Crystal & Space group & Functional & Result \\
\hline
In$_{4}$Al$_{3}$GaP$_{4}$As$_{4}$ & P1 & DFT (PBEsol) & mean distance from Al to its 4 nearest neighbours 2.431 Å \\
In$_{6}$AlGaP$_{8}$ & Pm & DFT (PBEsol) & mean distance from Al to its 4 nearest neighbours 2.430 Å; mean distance from Ga to its 4 nearest neighbours 2.430 Å \\
In$_{4}$Al$_{2}$PAs$_{5}$ & Cm & DFT (PBEsol) & mean distance from Al to its 4 nearest neighbours 2.467 Å \\
InGaScAlO$_{6}$ & Cm & DFT (PBEsol) & mean distance from Al to its 4 nearest neighbours 1.803 Å; mean distance from Sc to its 4 nearest neighbours 2.088 Å \\
InGaSc$_{3}$AlN$_{6}$ & Cm & DFT (PBEsol) & mean distance from Al to its 4 nearest neighbours 1.945 Å; mean distance from Sc to its 4 nearest neighbours 2.084 Å \\
AlIn$_{7}$Ga$_{4}$As$_{12}$ & P1 & DFT (PBE) & mean distance from Al to its 4 nearest neighbours 2.518 Å \\
Sc$_{2}$AlIn$_{3}$N$_{6}$ & P1 & DFT (PBE) & mean distance from Al to its 4 nearest neighbours 1.940 Å \\
Li4Ga2AlInO8 & C2 & DFT (PBE) & mean distance from Al to its 4 nearest neighbours 1.793 Å; mean distance from In to its 4 nearest neighbours 2.063 Å \\
ordered Al$_{0.6}$Ga$_{0.4}$Sb & C2 & DFT (PBEsol) & mean distance from Al to its 4 nearest neighbours 2.669 Å \\
InAl$_{2}$N$_{3}$ & Cm & DFT (PBE) & mean distance from Al to its 4 nearest neighbours 1.935 Å \\
AlIn5P3As3 & Cm & DFT (PBE) & mean distance from Al to its 4 nearest neighbours 2.446 Å; mean distance from In to its 4 nearest neighbours 2.621 Å \\
Al$_{2}$Ga$_{2}$CO$_{4}$ & Cc & DFT (PBEsol) & mean distance from Al to its 4 nearest neighbours 1.836 Å; mean distance from Ga to its 4 nearest neighbours 1.917 Å \\